Calculations on the gas-phase ion-pair formation e⁻ + InMe(nBu) → In(nBu)⁺ + CH3⁻ + e⁻ with CCSD(T)//ωB97X-D3(BJ) (remark: not checked against measurements) yield a thermochemical threshold energy at 0 K of 7.94 eV. Calculations on the band of the O-H stretch of hydrogen-bonded OH bonded to two Hf (2 modes per cell) at the reacting site before the step O-H* + HfCl4 → O-HfCl3* + HCl on hydroxylated monoclinic HfO2(-111) with terminal and bridging OH densities of 2.3 and 2.3 nm⁻² respectively (cell covering 1.3 square nanometres) with r²SCAN+rVV10 (remark: such values missed their lab check in r2SCAN+rVV10; rough for a hydrogen-bonded group) yield an anharmonic wavenumber (Morse estimate) of 2814 cm-1.